Q: What does DFT-PBEsol give for orthorhombic ordered Ge0.25Si0.75O2 (Pmmm) (-1% uniaxial strain parallel to [001])?
A: The volume per atom is 8.2 Å³/atom.

Task: estimate the DFT-PBE result for trigonal ZnCuAsF (P3m1) (under 6 GPa).
Answer: volume per atom 16.3 Å³/atom